According to PBE+D3(BJ), a freestanding sheet of YCBr [No. 12] (1-layer) has a cleavage energy of 0.3 J m⁻².
At the PBEsol level, Sc5In2N7 [No. 12] shows a formation energy from the elements of -1.4 eV/atom.